First-principles data

Ca1 Ge2 Ni1 Si1 in I4mm; r²SCAN; formation energy: -0.44 eV per atom